First-principles data

Compound & Space group & Case & Theory & Remark & Result \\
\hline
anatase TiO2(001) hydroxylated to 4.7 terminal OH groups/nm² & - & surface Ti atom (bonded to 6 O, and to O of the adsorbate; 3.9 Å below the adsorbate-free surface's top heavy atom) beside adsorbed atomic O, adsorbed at an areal density of 0.78/nm² & r2SCAN ΔSCF on r2SCAN+rVV10 geometries & the real surface's full reconstruction is left out; its calibration, in a metal, may not carry over; a bond of the surface opens; less sure for a transition metal in a compound & Ti 2p3/2 BE (vs. E_vac of the adsorbate-free surface, one-point calibration to experiment) 463.43 eV \\
amorphous ternary oxide containing gallium and zinc in a mole ratio of 1 to 2 & - & Ga atom (bonded to 5 O at 1.86 to 2.13 Å), sample 4, generated by quenching, no defect introduced & HSE06 on r2SCAN geometries & such values missed their lab check; a learned potential made the glass & C_Q (e²qQ/h) of ⁷¹Ga -10.8 MHz \\
clean (-111)-oriented monoclinic HfO2 surface & - & I atom (bonded to 2 Hf of the surface) of reacted TiI4 (split into I3Ti (on Hf and O) and I (on Hf)), adsorbed at an areal density of 0.76/nm² & HSE06 ΔSCF on r2SCAN+rVV10 geometries & its lab check passed, but had no case like this; other products may be lower & I 3d5/2 BE (vs. E_vac of the adsorbate-free surface, one-point calibration to experiment) 624.07 eV \\
amorphous ternary oxide containing indium and gallium in a mole ratio of 1 to 5 & - & O atom (neighbours Ga at 1.86 Å (which has 4 O), Ga at 1.87 Å (4 O), Ga at 1.89 Å (4 O)), defect-free, melt-quenched sample 5, broadened by 1 eV, energy scale aligned to the experimental peak of ZnO & LAK with a full core hole on r2SCAN geometries & such values missed their lab check; a learned potential made the glass & photon energy at which the O K-edge absorption cross section first reaches 0.25 Mb 533.17 eV; O K-edge XAS intensity-weighted average energy (IWAE, 528–548 eV) 538.99 eV; O K-edge NEXAFS peak position (1st of 4) 534.6 eV; O K-edge absorption peak energy (2nd of 4 peaks) 537.2 eV; O K-edge absorption peak energy (3rd of 4 peaks) 540.2 eV; E_peak (O K-edge XAS, peak 4 of 4) 546.6 eV \\
Si(111):H (one H per top Si atom) plus 6.9 nm⁻² of extra H & - & recoil ejection of H from the surface, outermost H atom with 1 H-Si bond to the surface, 4.243 eV recoil along the outward surface normal, 1.15 nm² cell, 0 K, single trajectory & r2SCAN molecular dynamics & - & ΔE_pot at 1.94 fs 0.63 eV; ΔE_pot at 4.16 fs 1.84 eV; ΔE_pot at 7.02 fs 2.88 eV; ΔE_pot at 11.61 fs 3.44 eV; ΔE_pot at 20.76 fs 3.80 eV \\
sapphire (Al2O3) & - & zinc–germanium complex (Zn(Al)–Ge(Al)), charge -1, spin 1/2, about C3 symmetry, nucleus: Zn with 6 O at 1.93 to 2.22 Å, part of the defect, 2.8 Å from the atom with the most spin & PBEsol on HSE06 geometries & this charge is never the stable one; the isotropic part lacks core polarization & a_iso(⁶⁷Zn) -1.20 MHz; b(⁶⁷Zn) (hyperfine convention A∥ = a + 2b) 0.09 MHz \\
amorphous ternary oxide containing indium and zinc in a mole ratio of 1 to 2 & - & In atom (bonded to 5 O at 2.07 to 2.19 Å), sample 3, generated by quenching, no defect introduced & HSE06 on r2SCAN geometries & such values missed their lab check, which had only other elements; a learned potential made the glass & quadrupole coupling constant C_Q of ¹¹⁵In 303 MHz \\
beta-N4Si3 & P63/m & tantalum-for-silicon substitution, charge state -1 & r2SCAN & such values missed their lab check; the ground state's spin is unsure & ΔEB(Si 2p) relative to the perfect crystal (initial state, mean of 2 atoms 3.1 Å from the defect centre) -0.92 eV; initial-state N 1s core-level binding energy shift relative to the pristine crystal for an atom 3.2 Å from the defect center -0.82 eV; Si 2p binding energy shift from the defect-free crystal in the initial-state approximation, for one atom 3.3 Å from the defect centre (lower value of 2 site types at this distance) -0.52 eV; initial-state Si 2p core-level binding energy shift relative to the pristine crystal, averaged over 2 atoms at 3.3 Å from the defect center (higher value of 2 inequivalent site types at that distance) -0.45 eV; initial-state N 1s core-level binding energy shift relative to the pristine crystal for an atom 3.4 Å from the defect center -0.29 eV; ΔEB(N 1s) relative to the perfect crystal (initial state, mean of 2 atoms 4.3 Å from the defect centre) -0.84 eV \\
H transfer from adsorbed CH3CH(CH3)NCHCHNC(CH3)CH3 to the Ni/Si-terminated NiSi(010) surface (unit cell with b < a < c) to give CH3CH(CH3)NCHCHNC(CH2)CH3* and H* & - & - & rev-vdW-DF2 & - & TS C···H distance (bond cleavage) 1.73 angstrom; imaginary frequency of the transition state (magnitude, rigid slab) 861 1/cm; net QTAIM charge on the adsorbate in the transition state -2.11 e; zero-point energy correction to the forward activation energy -0.14 eV \\
Ir(111) with fcc-site O at one-quarter-monolayer coverage in a (2×2) arrangement & - & band of the C-C stretch of CH bonded to two C and Ru (mixed with the bend of CH bonded to two C and Ru; C-C stretch of CH2 bonded to two C; the highest in wavenumber of 4 such; one mode per cell) at the reacting site after the step Ru(EtCp)2 → C14H17Ru* + H* (Ru(EtCp)2 dissociates at a C-H bond of an ethyl's CH3), in-plane cell area of 1.0 nm² & rev-vdW-DF2 & such values missed their lab check in r2SCAN+rVV10; the product may have lower forms & band position (harmonic approximation) 1454 1/cm \\
AsGa & - & gallium–gallium complex (Ga(As)–Ga(As)), charge -1, spin 1/2, about C1 symmetry, nucleus: Ga with 4 As at 2.44 to 2.46 Å, 6.13 Å from the atom with the most spin & r2SCAN on HSE06 geometries & sensitive to the k-mesh & Voronoi spin population of the atom 0.029 electrons \\
reaction MoH* + H* → Mo* + H2* on Mo/Si-terminated tetragonal MoSi2(110) & - & - & harmonic transition-state theory on r2SCAN+rVV10//rev-vdW-DF2 & the same calculation in rev-vdW-DF2 missed its lab check on barriers & log10 of the forward rate constant in site⁻¹ s⁻¹ at 200 °C and unit coverages 9.0; log10 of the forward rate constant in site⁻¹ s⁻¹ at 300 °C and unit coverages 9.7; log10 of the forward rate constant in site⁻¹ s⁻¹ at 400 °C and unit coverages 10.2; log10 kb (s⁻¹ per site, unit coverages) at 300 °C 11.9 \\
monoclinic ZrO2 & P21/c & Al on Zr's site next to Cl on O's site, charge -1, spin 1/2, on the O site with 3 Zr at a mean 2.09 Å, about C1 symmetry, nucleus: Zr with 7 O at 2.07 to 2.27 Å, 3.19 Å from the atom with the most spin & r2SCAN on HSE06 geometries & not checked against measurements & ⁹¹Zr quadrupole coupling constant CQ -12.3 MHz \\
sphalerite (SZn) & - & hydrogen–silver complex (H(i)–Ag(Zn)), ground-state structure at each charge state q & r2SCAN & the pair may not be bound; not checked against measurements & lowest eigenvalue of the elastic dipole tensor in charge state -2, with the Fermi level at the VBM (positive for lattice expansion) 4.5 eV; middle eigenvalue of the elastic dipole tensor, charge state -2, EF at the valence band maximum (positive for lattice expansion) 6.1 eV; highest principal component of the elastic dipole tensor, P_max (charge state -2, Fermi level at the valence band maximum, positive for expansion of the host) 7.6 eV \\
amorphous oxide with a metal composition of In:Ga:Zn = 2:1:2 & - & O atom (bonded to 2 In and 1 Zn at 1.98 to 2.09 Å), sample 7, generated by quenching, no defect introduced & HSE06 on r2SCAN geometries & such values missed their lab check; a learned potential made the glass & C_Q (e²qQ/h) of ¹⁷O 4.49 MHz \\
BN & F-43m & vacancy-mediated iron diffusion on the boron sublattice, path: the lowest for long-range travel, charge -3 & PBEsol & not checked against measurements & migration barrier 4.46 eV; activation volume for migration (positive when the barrier increases with pressure) 1.6 Å³; strain derivative of the migration barrier for biaxial strain in the (001) plane (tensile positive), minimum over orientations -181 meV/%; maximum ∂Em/∂ε_biax over orientations, (001) plane, tensile strain positive 144 meV/%; minimum strain derivative of the migration barrier over orientations, uniaxial stress along [110] (tensile strain positive) -186 meV/%; upper limit over orientations of the slope of hopping barrier versus tensile strain, uniaxial loading along [110] 94 meV/% \\